Simulation summary

| compound | symmetry | system | functional | remark | effective Arrhenius activation energy at 300 °C for vacancy-mechanism diffusion along [010] via V_Ru, vacancy formation included [eV] | effective Arrhenius activation energy at 300 °C for vacancy-mechanism diffusion along [010] via V_Si, vacancy formation included [eV] | effective activation energy for diffusion via Ru interstitials along the b axis at 300 °C (formation + migration) [eV] |
|---|---|---|---|---|---|---|---|
| orthorhombic Ru2Si | Pnma, #62 | Ru-rich by 0.2 at.% | RPBE + dilute-defect thermodynamics | the same calculation in r2SCAN missed its lab check on diffusion in compounds | 3.11 | 3.33 | 3.96 |